ScOs$_3$B$_4$ in Cmcm by r²SCAN => orbital-resolved DOS at E$_F$ for Sc 3d (eV⁻¹ per Sc atom) 0.076, orbital-resolved DOS at E$_F$ for Os 5d (eV⁻¹ per Os atom) 0.40, orbital-resolved DOS at E$_F$ for B 2p (eV⁻¹ per B atom) 0.052
Hg$_2$Zn$_2$OF$_6$ in Fd$\bar{3}$m by r²SCAN => density of states effective mass for electrons 0.37 m_0, conduction band effective density of states N$_c$ at 300 K 5.6e+18 cm^-3, energy distance from the lowest conduction band to the next 3.51 eV, hole effective mass 3.6 m_0, effective hole mass for density of states calculations 12 m_0, N$_V$ (300 K) 1e+21 cm^-3
Tl$_2$MgHfO$_6$ in R3 by r²SCAN => ab-plane hole mass 3.0 m_0, effective hole mass along the crystallographic c axis 4.8 m_0
Mn4YB4 in P2/c, no. 13 by r²SCAN => shear modulus G 122 GPa, modulus of elasticity 291 GPa, Poisson's ratio σ 0.19, crystal density 5.90 g/cm3, bulk modulus −V(∂P/∂V) 157 GPa, universal anisotropy factor A$_U$ 0.45
La$_2$Pd$_4$P$_3$ in I$\bar{4}$m2 by r²SCAN (remark: metallic, and in good metals electrons carry most of the heat) => K/μ 2.55, speed of longitudinal sound waves 4.99 km/s, transverse speed of sound 2.54 km/s, Debye-averaged speed of sound 2.84 km/s, Debye temperature (Θ$_D$) 317 K, theoretical minimum κ$_L$ 0.79 W/(m K)
TlCrPa$_2$O$_8$ in Cmmm by r²SCAN => absolute local spin moment on Cr including SOC 2.44 Bohr magnetons
Nb$_6$RuIr in Pm$\bar{3}$ by r²SCAN => ratio of absorption cross-section to particle volume for a small sphere suspended in water at wavelengths of 400 to 700 nm 8.9 μm²/μm³, ratio of absorption cross-section to particle volume for a small sphere suspended in water at wavelengths of 700 to 1350 nm 2.8 μm²/μm³
La$_4$Pd$_5$Pt$_2$ in P2/m by r²SCAN => elastic constant C$_{11}$ 140 GPa, elastic constant C$_{12}$ 73.4 GPa, elastic constant C$_{13}$ 76.4 GPa, elastic constant C$_{22}$ 135 GPa, elastic constant C$_{23}$ 80.7 GPa, elastic constant C$_{33}$ 134 GPa
Sr$_2$PdAs$_2$ in C2/m by r2SCAN+rVV10 => ratio of absorption cross-section to particle volume for a small sphere suspended in water at wavelengths of 400 to 700 nm 14 μm²/μm³, ratio of absorption cross-section to particle volume for a small sphere suspended in water at wavelengths of 700 to 1350 nm 8.6 μm²/μm³
Bi$_2$B$_8$O$_{15}$ in P$\bar{1}$ by r²SCAN => elastic constant C$_{24}$ 2.4 GPa, elastic constant C$_{25}$ 2.8 GPa, elastic constant C$_{26}$ 38.4 GPa, elastic constant C$_{34}$ 6.9 GPa, elastic constant C$_{35}$ -15.2 GPa, elastic constant C$_{36}$ 0.4 GPa
ZrSnSeS$_3$ in Pmn2$_1$ by r2SCAN+rVV10 shifted to the HSE06 gap => calculated absorption threshold measured from the band-gap energy 0.70 eV, energy at which direct absorption first reaches 10 per micrometre 2.06 eV, optical absorption coefficient for vertical transitions at a wavelength of 589 nm 10 per μm, photovoltaic efficiency limit of a 0.5 μm film from direct optical transitions 14.0 %
Ta5V in Cmmm by r²SCAN => enthalpy of formation 0.0 eV atom⁻¹